Relaxed structures from a DFT study of TaCl5 adsorbed on Si-terminated TaSi2(10-12) precovered with 6.5 I per nm²

They can include metastable forms and reference structures, such as a clean host or a free molecule. Learned potentials proposed many of the starting structures, and made any amorphous part.

A slab (Cl5I10Si60Ta28), relaxed in rev-vdW-DF2 with the first 45 atoms held:
103
Lattice="14.3049 0 0 -4.6427 10.6756 0 0 0 27.5" pbc="T T F"
Si 10.787 1.638 6
Si 6.519 2.264 6.038
Si -0.298 5.197 6
Si 9.74 5.822 6.038
Si 2.923 8.755 6
Si -1.344 9.381 6.038
Si 13.721 0.529 6.488
Si 2.636 4.087 6.488
Si 5.857 7.646 6.488
Ta 8.317 0.564 6.88
Si 4.068 1.101 6.86
Ta 11.538 4.123 6.88
Si 7.289 4.66 6.86
Ta 0.454 7.681 6.88
Si 10.509 8.218 6.86
Ta 0.257 3.004 7.31
Ta 3.478 6.563 7.31
Ta 6.698 10.121 7.31
Ta 1.67 0.107 7.74
Ta 4.891 3.665 7.74
Ta 8.112 7.224 7.74
Si 9.069 3.049 7.759
Si -2.015 6.607 7.759
Si 1.205 10.166 7.759
Si 12.182 1.921 8.132
Si 1.098 5.48 8.132
Si 4.319 9.038 8.132
Si 6.761 2.045 8.581
Si 2.493 2.671 8.62
Si 9.981 5.604 8.581
Si 5.714 6.229 8.62
Si -1.103 9.162 8.581
Si 8.935 9.788 8.62
Si 9.695 0.936 9.069
Si -1.389 4.494 9.069
Si 1.831 8.053 9.069
Si 0.042 1.508 9.442
Si 3.263 5.067 9.442
Si 6.483 8.625 9.442
Ta 4.291 0.971 9.461
Ta 7.512 4.53 9.461
Ta 10.733 8.088 9.461
Ta 10.536 3.411 9.891
Ta -0.548 6.97 9.891
Ta 2.672 10.528 9.891
Ta 11.959 0.526 10.298
Si 5.053 3.438 10.319
Ta 0.87 4.085 10.274
Si 8.278 7.027 10.298
Ta 4.078 7.646 10.277
Si -2.821 10.557 10.323
Si 8.182 2.305 10.685
Si 11.417 5.877 10.681
Si 0.312 9.436 10.691
Si 12.784 3.08 11.136
Si 1.682 6.652 11.141
Si 4.927 10.171 11.146
Si 2.646 2.43 11.224
Si 5.793 5.961 11.174
Si 9.111 9.598 11.297
Si 8.964 4.842 11.678
Si -2.187 8.462 11.72
Si 5.666 1.319 11.76
Ta 0.262 1.415 11.997
Ta 3.442 4.969 11.98
Ta 6.707 8.515 12.086
Si 10.402 1.885 12.163
Si -0.689 5.443 12.207
Si 2.557 8.987 12.192
Ta 3.292 0.233 12.409
Ta 6.539 3.757 12.438
Ta 9.748 7.339 12.371
Ta 7.95 0.827 12.811
Ta 11.179 4.395 12.805
Ta 0.065 7.951 12.812
Si 12.233 0.486 12.948
Si 1.136 3.951 12.891
Si 7.373 6.147 12.922
Si 4.342 7.477 12.933
Si 4.162 2.795 13.092
Si -3.682 9.857 13.296
Si 8.836 3.133 13.521
Si -2.306 6.736 13.525
Si 0.969 10.234 13.512
Si -1.082 3.035 13.746
Si 2.072 6.499 13.729
Si 5.4 10.238 13.772
I 8.11 7.738 14.739
I 3.167 1.574 15.07
I 5.997 4.462 15.243
I 6.891 0.449 15.525
I 10.105 4.066 15.505
I -0.995 7.6 15.525
I -4.057 10.036 15.89
I -0.549 3.083 16.232
I 2.517 6.101 16.188
I 5.855 10.162 16.298
Cl 8.62 5.997 18.21
Cl 7.986 2.845 18.328
Cl 5.497 6.622 18.346
Cl 4.831 3.474 18.594
Ta 6.755 4.749 18.843
Cl 6.918 4.843 21.081

A slab (Cl5I10Si60Ta28), relaxed in rev-vdW-DF2 with the first 45 atoms held:
103
Lattice="14.3049 0 0 -4.6427 10.6756 0 0 0 27.5" pbc="T T F"
Si 10.787 1.638 6
Si 6.519 2.264 6.038
Si -0.298 5.197 6
Si 9.74 5.822 6.038
Si 2.923 8.755 6
Si -1.344 9.381 6.038
Si 13.721 0.529 6.488
Si 2.636 4.087 6.488
Si 5.857 7.646 6.488
Ta 8.317 0.564 6.88
Si 4.068 1.101 6.86
Ta 11.538 4.123 6.88
Si 7.289 4.66 6.86
Ta 0.454 7.681 6.88
Si 10.509 8.218 6.86
Ta 0.257 3.004 7.31
Ta 3.478 6.563 7.31
Ta 6.698 10.121 7.31
Ta 1.67 0.107 7.74
Ta 4.891 3.665 7.74
Ta 8.112 7.224 7.74
Si 9.069 3.049 7.759
Si -2.015 6.607 7.759
Si 1.205 10.166 7.759
Si 12.182 1.921 8.132
Si 1.098 5.48 8.132
Si 4.319 9.038 8.132
Si 6.761 2.045 8.581
Si 2.493 2.671 8.62
Si 9.981 5.604 8.581
Si 5.714 6.229 8.62
Si -1.103 9.162 8.581
Si 8.935 9.788 8.62
Si 9.695 0.936 9.069
Si -1.389 4.494 9.069
Si 1.831 8.053 9.069
Si 0.042 1.508 9.442
Si 3.263 5.067 9.442
Si 6.483 8.625 9.442
Ta 4.291 0.971 9.461
Ta 7.512 4.53 9.461
Ta 10.733 8.088 9.461
Ta 10.536 3.411 9.891
Ta -0.548 6.97 9.891
Ta 2.672 10.528 9.891
Ta 11.955 0.523 10.273
Si 5.062 3.455 10.313
Ta 0.863 4.086 10.275
Si 8.269 6.999 10.321
Ta 4.092 7.634 10.281
Si -2.798 10.569 10.327
Si 8.186 2.315 10.692
Si 11.394 5.875 10.694
Si 0.316 9.432 10.691
Si 12.768 3.089 11.144
Si 1.699 6.632 11.136
Si 4.915 10.182 11.128
Si 2.617 2.412 11.199
Si 9.096 9.551 11.233
Si 5.874 6.023 11.328
Si 5.689 1.325 11.743
Si 8.89 4.896 11.741
Si -2.195 8.455 11.769
Ta 0.234 1.42 11.981
Ta 3.472 4.947 11.991
Ta 6.709 8.53 11.986
Si 10.407 1.876 12.208
Si -0.666 5.417 12.185
Si 2.543 8.987 12.152
Ta 6.526 3.77 12.422
Ta 9.737 7.347 12.41
Ta 3.321 0.226 12.471
Ta 7.955 0.81 12.81
Ta 11.158 4.392 12.817
Ta 0.09 7.933 12.803
Si 12.229 0.384 12.89
Si 1.138 3.91 12.909
Si 4.351 7.5 12.933
Si 4.142 2.712 13.1
Si -3.694 9.925 13.116
Si 7.373 6.312 13.315
Si 8.799 3.149 13.533
Si -2.239 6.683 13.507
Si 0.991 10.224 13.53
Si -1.127 2.966 13.745
Si 2.074 6.461 13.733
Si 5.322 10.081 13.665
I 5.462 3.568 15.129
I 9.623 8.661 15.071
I 2.822 0.776 15.268
I 7.019 0.216 15.546
I 10.041 4.118 15.53
I -0.945 7.557 15.525
I 6.795 6.693 15.798
I 6.208 10.576 16.133
I -0.572 2.731 16.197
I 2.51 5.985 16.176
Cl 3.687 8.895 18.393
Cl 8.558 1.473 18.614
Cl 6.842 8.6 19.165
Ta 5.308 10.355 19.203
Cl 11.732 1.179 19.294
Cl 4.792 10.281 21.404

A slab (Cl5I10Si60Ta28), relaxed in rev-vdW-DF2 with the first 45 atoms held:
103
Lattice="14.3049 0 0 -4.6427 10.6756 0 0 0 27.5" pbc="T T F"
Si 10.787 1.638 6
Si 6.519 2.264 6.038
Si -0.298 5.197 6
Si 9.74 5.822 6.038
Si 2.923 8.755 6
Si -1.344 9.381 6.038
Si 13.721 0.529 6.488
Si 2.636 4.087 6.488
Si 5.857 7.646 6.488
Ta 8.317 0.564 6.88
Si 4.068 1.101 6.86
Ta 11.538 4.123 6.88
Si 7.289 4.66 6.86
Ta 0.454 7.681 6.88
Si 10.509 8.218 6.86
Ta 0.257 3.004 7.31
Ta 3.478 6.563 7.31
Ta 6.698 10.121 7.31
Ta 1.67 0.107 7.74
Ta 4.891 3.665 7.74
Ta 8.112 7.224 7.74
Si 9.069 3.049 7.759
Si -2.015 6.607 7.759
Si 1.205 10.166 7.759
Si 12.182 1.921 8.132
Si 1.098 5.48 8.132
Si 4.319 9.038 8.132
Si 6.761 2.045 8.581
Si 2.493 2.671 8.62
Si 9.981 5.604 8.581
Si 5.714 6.229 8.62
Si -1.103 9.162 8.581
Si 8.935 9.788 8.62
Si 9.695 0.936 9.069
Si -1.389 4.494 9.069
Si 1.831 8.053 9.069
Si 0.042 1.508 9.442
Si 3.263 5.067 9.442
Si 6.483 8.625 9.442
Ta 4.291 0.971 9.461
Ta 7.512 4.53 9.461
Ta 10.733 8.088 9.461
Ta 10.536 3.411 9.891
Ta -0.548 6.97 9.891
Ta 2.672 10.528 9.891
Ta 11.955 0.528 10.276
Si 5.058 3.468 10.299
Ta 0.858 4.087 10.276
Si 8.263 6.999 10.323
Ta 4.096 7.643 10.296
Si -2.812 10.556 10.318
Si 8.195 2.318 10.684
Si 11.396 5.876 10.692
Si 0.319 9.422 10.682
Si 12.764 3.093 11.142
Si 1.707 6.613 11.143
Si 4.919 10.199 11.138
Si 2.572 2.4 11.171
Si 9.087 9.548 11.225
Si 5.891 6.04 11.297
Si 5.741 1.283 11.683
Si 8.899 4.902 11.721
Si -2.198 8.437 11.759
Ta 0.22 1.412 11.98
Ta 6.704 8.534 11.997
Ta 3.487 4.957 12.086
Si 10.394 1.886 12.207
Si -0.662 5.427 12.19
Si 2.541 9.002 12.161
Ta 3.316 0.197 12.439
Ta 6.527 3.78 12.373
Ta 9.735 7.349 12.406
Ta 7.956 0.836 12.812
Ta 11.151 4.392 12.815
Ta 0.088 7.941 12.808
Si 12.221 0.401 12.896
Si 4.147 2.586 12.924
Si 1.127 3.922 12.928
Si 4.375 7.604 12.945
Si -3.7 9.916 13.094
Si 7.404 6.301 13.293
Si 8.778 3.177 13.53
Si -2.25 6.676 13.508
Si 0.974 10.245 13.519
Si -1.123 2.969 13.734
Si 5.368 10.164 13.75
Si 2.189 6.693 13.767
I 4.891 4.186 14.739
I 9.613 8.689 15.067
I 2.837 0.843 15.232
I 6.864 0.49 15.524
I 10.097 4.043 15.53
I -0.949 7.55 15.524
I 7.016 6.504 15.878
I -0.616 2.634 16.205
I 5.909 10.238 16.237
I 2.668 6.663 16.291
Cl 7.025 3.231 18.082
Cl 3.017 3.242 18.171
Cl 5.047 0.84 18.998
Ta 5.036 3.165 19.22
Cl 5.068 5.494 19.287
Cl 5.051 3.021 21.485

A slab (Cl5I10Si60Ta28), relaxed in rev-vdW-DF2 with the first 45 atoms held:
103
Lattice="14.3049 0 0 -4.6427 10.6756 0 0 0 27.5" pbc="T T F"
Si 10.787 1.638 6
Si 6.519 2.264 6.038
Si -0.298 5.197 6
Si 9.74 5.822 6.038
Si 2.923 8.755 6
Si -1.344 9.381 6.038
Si 13.721 0.529 6.488
Si 2.636 4.087 6.488
Si 5.857 7.646 6.488
Ta 8.317 0.564 6.88
Si 4.068 1.101 6.86
Ta 11.538 4.123 6.88
Si 7.289 4.66 6.86
Ta 0.454 7.681 6.88
Si 10.509 8.218 6.86
Ta 0.257 3.004 7.31
Ta 3.478 6.563 7.31
Ta 6.698 10.121 7.31
Ta 1.67 0.107 7.74
Ta 4.891 3.665 7.74
Ta 8.112 7.224 7.74
Si 9.069 3.049 7.759
Si -2.015 6.607 7.759
Si 1.205 10.166 7.759
Si 12.182 1.921 8.132
Si 1.098 5.48 8.132
Si 4.319 9.038 8.132
Si 6.761 2.045 8.581
Si 2.493 2.671 8.62
Si 9.981 5.604 8.581
Si 5.714 6.229 8.62
Si -1.103 9.162 8.581
Si 8.935 9.788 8.62
Si 9.695 0.936 9.069
Si -1.389 4.494 9.069
Si 1.831 8.053 9.069
Si 0.042 1.508 9.442
Si 3.263 5.067 9.442
Si 6.483 8.625 9.442
Ta 4.291 0.971 9.461
Ta 7.512 4.53 9.461
Ta 10.733 8.088 9.461
Ta 10.536 3.411 9.891
Ta -0.548 6.97 9.891
Ta 2.672 10.528 9.891
Ta 11.955 0.528 10.275
Si 5.058 3.467 10.298
Ta 0.859 4.087 10.275
Si 8.263 6.999 10.322
Ta 4.096 7.644 10.298
Si -2.811 10.556 10.319
Si 8.195 2.318 10.684
Si 11.395 5.876 10.69
Si 0.319 9.424 10.684
Si 12.765 3.092 11.142
Si 1.706 6.611 11.14
Si 4.92 10.199 11.138
Si 2.573 2.398 11.169
Si 9.088 9.548 11.226
Si 5.89 6.04 11.299
Si 5.739 1.284 11.686
Si 8.899 4.902 11.72
Si -2.201 8.438 11.758
Ta 0.221 1.413 11.981
Ta 6.704 8.534 11.997
Ta 3.487 4.957 12.085
Si 10.395 1.885 12.208
Si -0.664 5.428 12.188
Si 2.542 9.008 12.164
Ta 3.316 0.198 12.444
Ta 6.529 3.78 12.373
Ta 9.734 7.348 12.407
Ta 7.957 0.838 12.812
Ta 11.152 4.39 12.811
Ta 0.081 7.947 12.809
Si 12.225 0.4 12.893
Si 4.144 2.588 12.927
Si 1.126 3.918 12.926
Si 4.372 7.605 12.95
Si -3.701 9.917 13.098
Si 7.402 6.299 13.296
Si 8.781 3.179 13.529
Si -2.251 6.673 13.507
Si 0.975 10.25 13.531
Si -1.122 2.973 13.738
Si 2.156 6.675 13.731
Si 5.376 10.172 13.746
I 4.915 4.151 14.755
I 9.612 8.683 15.067
I 2.833 0.841 15.241
I 6.894 0.489 15.53
I 10.099 4.045 15.528
I -0.966 7.55 15.511
I 7.011 6.5 15.885
I -0.602 2.684 16.203
I 5.947 10.261 16.22
I 2.681 6.55 16.316
Cl 0.475 9.262 18.268
Cl -0.078 6.138 18.905
Cl 3.57 8.872 19.081
Ta 1.658 7.598 19.408
Cl 3.018 5.76 19.812
Cl 1.135 8.158 21.525

A slab (Cl5I10Si60Ta28), relaxed in rev-vdW-DF2 with the first 45 atoms held:
103
Lattice="14.3049 0 0 -4.6427 10.6756 0 0 0 27.5" pbc="T T F"
Si 10.787 1.638 6
Si 6.519 2.264 6.038
Si -0.298 5.197 6
Si 9.74 5.822 6.038
Si 2.923 8.755 6
Si -1.344 9.381 6.038
Si 13.721 0.529 6.488
Si 2.636 4.087 6.488
Si 5.857 7.646 6.488
Ta 8.317 0.564 6.88
Si 4.068 1.101 6.86
Ta 11.538 4.123 6.88
Si 7.289 4.66 6.86
Ta 0.454 7.681 6.88
Si 10.509 8.218 6.86
Ta 0.257 3.004 7.31
Ta 3.478 6.563 7.31
Ta 6.698 10.121 7.31
Ta 1.67 0.107 7.74
Ta 4.891 3.665 7.74
Ta 8.112 7.224 7.74
Si 9.069 3.049 7.759
Si -2.015 6.607 7.759
Si 1.205 10.166 7.759
Si 12.182 1.921 8.132
Si 1.098 5.48 8.132
Si 4.319 9.038 8.132
Si 6.761 2.045 8.581
Si 2.493 2.671 8.62
Si 9.982 5.604 8.581
Si 5.714 6.229 8.62
Si -1.103 9.162 8.581
Si 8.935 9.788 8.62
Si 9.695 0.936 9.069
Si -1.389 4.494 9.069
Si 1.831 8.053 9.069
Si 0.042 1.508 9.442
Si 3.263 5.067 9.442
Si 6.483 8.625 9.442
Ta 4.291 0.971 9.461
Ta 7.512 4.53 9.461
Ta 10.733 8.088 9.461
Ta 10.536 3.411 9.891
Ta -0.548 6.97 9.891
Ta 2.672 10.528 9.891
Ta 11.955 0.524 10.274
Si 5.061 3.456 10.315
Ta 0.864 4.088 10.277
Si 8.263 6.996 10.325
Ta 4.092 7.636 10.282
Si -2.8 10.568 10.326
Si 8.184 2.313 10.691
Si 11.395 5.878 10.69
Si 0.316 9.433 10.692
Si 12.773 3.091 11.139
Si 1.698 6.635 11.138
Si 4.915 10.183 11.138
Si 2.613 2.411 11.196
Si 9.09 9.546 11.233
Si 5.872 6.016 11.31
Si 5.691 1.321 11.746
Si 8.896 4.892 11.726
Si -2.201 8.455 11.77
Ta 0.232 1.417 11.981
Ta 3.469 4.948 11.993
Ta 6.702 8.522 11.998
Si 10.402 1.875 12.201
Si -0.668 5.42 12.185
Si 2.547 8.987 12.168
Ta 6.527 3.773 12.427
Ta 9.733 7.343 12.413
Ta 3.315 0.226 12.472
Ta 7.96 0.81 12.814
Ta 11.161 4.39 12.804
Ta 0.085 7.936 12.803
Si 12.241 0.399 12.888
Si 1.135 3.919 12.915
Si 4.361 7.503 12.932
Si 4.136 2.706 13.089
Si -3.703 9.922 13.118
Si 7.383 6.286 13.292
Si 8.799 3.152 13.531
Si -2.245 6.681 13.504
Si 0.982 10.228 13.53
Si -1.132 2.964 13.743
Si 2.097 6.505 13.734
Si 5.409 10.193 13.739
I 5.418 3.607 15.115
I 9.603 8.664 15.075
I 2.815 0.77 15.27
I 7.002 0.241 15.548
I 10.058 4.141 15.489
I -0.959 7.547 15.525
I 6.765 6.71 15.876
I -0.605 2.685 16.201
I 2.543 6.105 16.192
I 6.021 10.465 16.202
Cl 7.716 3.676 18.119
Cl 9.64 6.321 18.322
Cl 5.15 5.498 18.903
Ta 7.45 5.836 18.979
Cl 7.068 8.118 19.182
Cl 7.826 5.355 21.153

A slab (Cl5I10Si60Ta28), relaxed in rev-vdW-DF2 with the first 45 atoms held:
103
Lattice="14.3049 0 0 -4.6427 10.6756 0 0 0 27.5" pbc="T T F"
Si 10.787 1.638 6
Si 6.519 2.264 6.038
Si -0.298 5.197 6
Si 9.74 5.822 6.038
Si 2.923 8.755 6
Si -1.344 9.381 6.038
Si 13.721 0.529 6.488
Si 2.636 4.087 6.488
Si 5.857 7.646 6.488
Ta 8.317 0.564 6.88
Si 4.068 1.101 6.86
Ta 11.538 4.123 6.88
Si 7.289 4.66 6.86
Ta 0.454 7.681 6.88
Si 10.509 8.218 6.86
Ta 0.257 3.004 7.31
Ta 3.478 6.563 7.31
Ta 6.698 10.121 7.31
Ta 1.67 0.107 7.74
Ta 4.891 3.665 7.74
Ta 8.112 7.224 7.74
Si 9.069 3.049 7.759
Si -2.015 6.607 7.759
Si 1.205 10.166 7.759
Si 12.182 1.921 8.132
Si 1.098 5.48 8.132
Si 4.319 9.038 8.132
Si 6.761 2.045 8.581
Si 2.493 2.671 8.62
Si 9.981 5.604 8.581
Si 5.714 6.229 8.62
Si -1.103 9.162 8.581
Si 8.935 9.788 8.62
Si 9.695 0.936 9.069
Si -1.389 4.494 9.069
Si 1.831 8.053 9.069
Si 0.042 1.508 9.442
Si 3.263 5.067 9.442
Si 6.483 8.625 9.442
Ta 4.291 0.971 9.461
Ta 7.512 4.53 9.461
Ta 10.733 8.088 9.461
Ta 10.536 3.411 9.891
Ta -0.548 6.97 9.891
Ta 2.672 10.528 9.891
Ta 11.942 0.533 10.269
Si 5.041 3.436 10.296
Si 8.246 6.99 10.319
Ta 4.08 7.607 10.335
Si -2.809 10.583 10.325
Ta 0.846 4.091 10.35
Si 8.174 2.304 10.717
Si 11.398 5.853 10.684
Si 0.323 9.423 10.699
Si 2.661 2.427 11.12
Si 4.924 10.168 11.116
Si 6.027 6.019 11.19
Si 1.718 6.618 11.162
Si 9.14 9.618 11.226
Si 12.809 3.158 11.285
Si 5.705 1.313 11.73
Si 8.83 4.97 11.737
Si -2.131 8.456 11.656
Ta 3.578 4.949 11.97
Ta 6.718 8.489 12.009
Ta 0.261 1.444 12.085
Si -0.8 5.514 12.063
Si 2.476 8.942 12.076
Si 10.386 1.911 12.173
Ta 9.832 7.379 12.271
Ta 3.292 0.221 12.45
Ta 6.433 3.759 12.439
Si 12.171 0.207 12.82
Ta 0.086 7.944 12.846
Ta 8.002 0.805 12.908
Ta 11.111 4.538 12.951
Si 4.336 7.515 12.993
Si 4.052 2.689 13.131
Si -3.663 9.781 13.217
Si 1.456 5.641 13.374
Si 8.738 3.229 13.464
Si 1.698 3.226 13.635
Si 5.243 9.87 13.624
Si 0.913 10.391 13.642
Si -2.375 6.995 13.737
Si 12.512 2.371 13.754
Si 5.904 5.871 13.829
I 8.092 7.608 14.365
Ta 2.658 8.906 14.828
I 5.552 2.903 15.173
I -1.202 4.461 15.192
I 3.437 0.122 15.312
Cl 2.724 6.356 15.265
Cl 0.331 7.972 15.253
Cl 7.848 0.662 15.416
I 9.453 4.483 15.49
I -4.536 10.546 15.495
Cl 5.154 9.081 15.669
I 11.405 1.408 15.994
I 1.874 3.244 16.258
I -2.754 7.408 16.329
I 5.89 5.981 16.578
Cl 2.446 8.896 17.243
